Simulation summary

Formula  Case  Method  Remark  Result
O-vacancy defect in low-density a-InGaZnO₄ (5.24 g cm⁻³)  N = 168 atoms, sample 7  DFT (r2SCAN)  a learned potential made the glass; not checked against measurements  mean O-site energy relative to the most stable form identified, over all O sites, +2 charge state, local relaxations only 1.89 eV; standard deviation of the energy over all O sites at charge +2, each only locally relaxed 0.87 eV
H interstitial in amorphous In-Ga-Zn-O (In:Ga:Zn = 3:2:1)  N = 174 atoms, sample 5  DFT (r2SCAN)  a learned potential made the glass; not checked against measurements  site-averaged energy over all O sites above the lowest-energy form found, q = +1 0.58 eV; standard deviation of the energy over all O sites, charge +1 0.34 eV
oxygen vacancy (V_O) in amorphous indium gallium zinc oxide with In:Ga:Zn = 1:3:2  N = 168 atoms, sample 8  DFT (r2SCAN)  a learned potential made the glass; not checked against measurements  mean O-site energy relative to the most stable form identified, over all O sites, +2 charge state, local relaxations only 1.78 eV; standard deviation of the energy over all O sites at charge +2, each only locally relaxed 0.78 eV